First-principles data

Calculations on the reaction Si2Cl6* → 2 SiCl3* on Si-terminated NbSi2(10-12) precovered with 3.9 Si per nm² (1.53 nm² cell) with RPBE//rev-vdW-DF2 (remark: not checked against measurements; the surface itself rearranges; the search may have missed a lower arrangement of the layer) yield an energy of reaction with all species adsorbed separately of -1.89 eV.
With r²SCAN-D4/SMD//B3LYP-D4, we obtain for the breaking of the W-O bond in a cluster model of WO3, WO2(OH)-OWO2OH, on reaction with HF2⁻ in the aqueous phase (1 further explicit water, etchant at 1 mol/L, an alternative to the lowest path found, direct path with no adduct) (remark: this method missed its lab check; the metal has fewer neighbors than in many solids, so may react far more easily than its film; the metal may hold too few waters; with so few waters the barrier may be far off; ωB97M-V's barriers on metals are below measured ones; forms with a further bridge, which can be much lower, were left out) a Δ‡G at 25 °C (greatest increase from the reactants or any preceding local minimum) of 13.3 kJ mol⁻¹.
With HSE06-D3(BJ)//r²SCAN+rVV10, we obtain for the etch reaction ScF3(s) + PEt3(g) → ScF3(PEt3)(g) of ScF3 in its bulk form (Pm-3m) (remark: only r2SCAN+rVV10 has a lab check's verdict) a total reaction energy per atom removed of 2.18 eV.
Calculations on the H-decorated V_P near the In-terminated interface of Al2O3 on InP(001) (2.0 Å from interface 1 into the InP, whose upper (001) face is cation-terminated and abuts Al2O3) with TASK (remark: one site in one model; a metastable level in HSE06; the passivant doesn't stay bonded at the defect; includes a wider rearrangement of the stack; its depth differs with its charge; the same calculation in HSE06 missed its lab check) yield a trap energy ET − EV for the +2/+1 transition, with respect to the InP valence band of 0.98 eV.